cubic MgTaNiIr (No. 216)
functional: DFT-r2SCAN
elastic constant (C11): 259 GPa
elastic constant (C12): 171 GPa
elastic constant (C44): 123 GPa

tetragonal LaRu2GeP (No. 107)
functional: DFT-r2SCAN
elastic constant (C11): 275 GPa
elastic constant (C12): 110 GPa
elastic constant (C13): 77.2 GPa
elastic constant (C33): 138 GPa
elastic constant (C44): 81.8 GPa
elastic constant (C66): 122 GPa

monoclinic Zr2Au6Zn (No. 12)
functional: DFT-r2SCAN
elastic constant (C11): 250 GPa
elastic constant (C12): 91.7 GPa
elastic constant (C13): 128 GPa
elastic constant (C22): 219 GPa
elastic constant (C23): 89.9 GPa
elastic constant (C33): 244 GPa

Ba3SrMo4O16 (P1)
functional: DFT-r2SCAN
elastic constant (C44): 27.4 GPa
elastic constant (C55): 35.6 GPa
elastic constant (C66): 30.9 GPa
elastic constant (C14): -4.7 GPa
elastic constant (C15): 10.8 GPa
elastic constant (C16): -4.7 GPa

La2RhS (Cmcm)
functional: r2SCAN+rVV10
elastic constant (C11): 136 GPa
elastic constant (C12): 44.9 GPa
elastic constant (C13): 80.5 GPa
elastic constant (C22): 127 GPa
elastic constant (C23): 59.2 GPa
elastic constant (C33): 117 GPa

orthorhombic YGe (No. 63)
functional: DFT-r2SCAN
elastic constant (C44): 70.0 GPa
elastic constant (C55): 76.3 GPa
elastic constant (C66): 60.6 GPa

BSeF (R3m)
functional: r2SCAN+rVV10
elastic constant (C11): 171 GPa
elastic constant (C12): 25.0 GPa
elastic constant (C13): 3.8 GPa
elastic constant (C33): 29.2 GPa
elastic constant (C44): 7.0 GPa
elastic constant (C14): -2.8 GPa

monoclinic AuPS2 (No. 8)
functional: r2SCAN+rVV10
elastic constant (C46): -13.7 GPa

monoclinic Ba3AlSn3 (No. 12)
functional: DFT-r2SCAN
elastic constant (C44): 29.0 GPa
elastic constant (C55): 17.3 GPa
elastic constant (C66): 13.8 GPa
elastic constant (C15): -0.5 GPa
elastic constant (C25): 2.3 GPa
elastic constant (C35): -0.3 GPa

hexagonal Ni3Zn4 (No. 176)
functional: DFT-r2SCAN
elastic constant (C11): 226 GPa
elastic constant (C12): 122 GPa
elastic constant (C13): 96.0 GPa
elastic constant (C33): 284 GPa
elastic constant (C44): 54.5 GPa

L11 PdPt (No. 166)
functional: DFT-r2SCAN
elastic constant (C11): 345 GPa
elastic constant (C12): 188 GPa
elastic constant (C13): 172 GPa
elastic constant (C33): 325 GPa
elastic constant (C44): 41.0 GPa
elastic constant (C14): -14.9 GPa

monoclinic Al2Te2BrCl (No. 8)
functional: r2SCAN+rVV10
elastic constant (C11): 27.3 GPa
elastic constant (C12): 3.4 GPa
elastic constant (C13): 8.7 GPa
elastic constant (C22): 57.9 GPa
elastic constant (C23): 4.3 GPa
elastic constant (C33): 16.5 GPa

orthorhombic RbAgSe4 (No. 19)
functional: r2SCAN+rVV10
elastic constant (C44): 11.0 GPa
elastic constant (C55): 8.6 GPa
elastic constant (C66): 11.9 GPa

Ca2MgAu2In3 (Cm)
functional: DFT-r2SCAN
elastic constant (C46): 1.6 GPa

hexagonal ZrFe4B (No. 191)
functional: DFT-r2SCAN
elastic constant (C11): 287 GPa
elastic constant (C12): 112 GPa
elastic constant (C13): 110 GPa
elastic constant (C33): 310 GPa
elastic constant (C44): 82.3 GPa

triclinic Ba2Mg7F18 (No. 2)
functional: DFT-r2SCAN
elastic constant (C44): 46.3 GPa
elastic constant (C55): 42.8 GPa
elastic constant (C66): 45.5 GPa
elastic constant (C14): 2.0 GPa
elastic constant (C15): -10.9 GPa
elastic constant (C16): 0.4 GPa

orthorhombic Sr4AsNTe (No. 63)
functional: r2SCAN+rVV10
elastic constant (C11): 87.5 GPa
elastic constant (C12): 22.5 GPa
elastic constant (C13): 28.3 GPa
elastic constant (C22): 91.3 GPa
elastic constant (C23): 25.2 GPa
elastic constant (C33): 86.2 GPa

tetragonal Sr2Ir4SnSb3 (No. 115)
functional: DFT-r2SCAN
elastic constant (C11): 171 GPa
elastic constant (C12): 78.9 GPa
elastic constant (C13): 107 GPa
elastic constant (C33): 192 GPa
elastic constant (C44): 48.1 GPa
elastic constant (C66): 33.7 GPa

triclinic ZnCN3H6I3 (No. 1)
functional: r2SCAN+rVV10
elastic constant (C45): -0.1 GPa
elastic constant (C46): -0.3 GPa
elastic constant (C56): -0.6 GPa

tetragonal Rh2PdIn4 (No. 139)
functional: DFT-r2SCAN
elastic constant (C11): 162 GPa
elastic constant (C12): 120 GPa
elastic constant (C13): 110 GPa
elastic constant (C33): 184 GPa
elastic constant (C44): 63.0 GPa
elastic constant (C66): 73.0 GPa

La4GePS2 (P2/m)
functional: r2SCAN+rVV10
elastic constant (C46): 20.2 GPa

tetragonal ZrRhIn5 (No. 123)
functional: DFT-r2SCAN
elastic constant (C11): 155 GPa
elastic constant (C12): 51.1 GPa
elastic constant (C13): 70.5 GPa
elastic constant (C33): 153 GPa
elastic constant (C44): 36.8 GPa
elastic constant (C66): 33.9 GPa

La3Ir7Ge2 (R-3m)
functional: DFT-r2SCAN
elastic constant (C11): 298 GPa
elastic constant (C12): 119 GPa
elastic constant (C13): 131 GPa
elastic constant (C33): 321 GPa
elastic constant (C44): 63.8 GPa
elastic constant (C14): 13.9 GPa

cubic Nd3Ni6Ga2 (No. 229)
functional: DFT-r2SCAN
elastic constant (C11): 138 GPa
elastic constant (C12): 77.8 GPa
elastic constant (C44): 58.2 GPa